| formula | space group | system | functional | remark | result |
|---|---|---|---|---|---|
| bare GaN(10-10) surface | - | surface Ga atom (bonded to 3 N, and to C of the adsorbate; 0.2 Å above the adsorbate-free surface's top heavy atom) beside reacted SiHMe3 (split into C2H7Si (on N) and CH3 (on Ga)), surface coverage 1.01 nm⁻² | r2SCAN on r2SCAN+rVV10 geometries | other products may be lower | Bader charge on Ga in the ground state 1.51 e; q_Bader(Ga) with the core hole (hole charge included) 1.81 e |
| bare AlN(10-10) surface | - | Ga atom (bonded to 3 C, and to N of the surface) of intact adsorbed GaEt3, surface coverage 1.08 nm⁻² | r2SCAN on r2SCAN+rVV10 geometries | at best metastable, as a reacted form is lower | Bader charge on Ga in the ground state 1.32 e; q_Bader(Ga) with the core hole (hole charge included) 1.56 e; extra electrons in the adsorbate's Bader volumes with the core hole relative to the ground state (overestimate of charge transfer) 0.25 |
| monoclinic Ga2O3 | - | S(O) defect, charge +4, on the O site with 3 Ga at 1.84 to 1.94 Å, atom: Ga with 4 O at 1.86 to 2.06 Å and 1 S at 2.39 Å, 2.3 Å from the defect | r2SCAN | metastable, as the same atoms form a lower defect | ground-state Bader charge of Ga 1.89 e; Ga Bader charge variation ΔQ with respect to the perfect lattice -0.11 e |
| bare In0.5Ga0.5As(110) | - | surface Ga atom (bonded to 3 As, and to F of the adsorbate; 2.7 Å below the adsorbate-free surface's top heavy atom) beside reacted NF3 (split into F2N (on As) and F (on Ga and In)), coverage 0.69 per nm² | r2SCAN on r2SCAN+rVV10 geometries | the alloy is an ordered stand-in; other products may be lower | Bader charge on Ga in the ground state 1.02 e; q_Bader(Ga) with the core hole (hole charge included) 0.99 e |
| Al2Au | Fm-3m | vacancy-mediated Ga diffusion, substitutional on the Al site, paired with V_Al | r2SCAN | - | Bader atomic charge of gallium in the transition-state configuration 0.48 e; magnetic moment of Ga at the transition state 0 μ_B; relaxation volume at the saddle point 1.5 Å3; shortest Ga–Au separation in the transition-state geometry 2.60 Å; shortest Ga–Al separation in the transition-state geometry 2.98 Å |
| one Ga atom on free-standing monolayer 1H-WS2 with O in place of one S of the upper face | - | where it lands from below | r2SCAN+rVV10 | - | QTAIM charge of Ga 0.68 e; shortest Ga-S distance 2.65 Å; shortest Ga-W distance 3.45 Å |
| NiSi2 | Fm-3m | added Ga atom, having taken the site of one Si, which it pushed off | r2SCAN | - | q_Bader(Ga) 0.46 e; atomic magnetic moment of gallium 0 μ_B; Ω_rel 19.8 Å3; minimum Ga-Ni distance 2.39 Å; minimum Ga-Si distance 2.54 Å |
| bare Ge(100), with buckled dimers (p(2×2)) | - | Ga atom (bonded to 3 C, and to Ge of the surface) of intact adsorbed GaMe3, coverage 0.78 per nm² | r2SCAN on r2SCAN+rVV10 geometries | at best metastable, as a reacted form is lower | Bader charge on Ga in the ground state 1.17 e; q_Bader(Ga) with the core hole (hole charge included) 1.34 e; extra electrons in the adsorbate's Bader volumes with the core hole relative to the ground state (overestimate of charge transfer) 0.35 |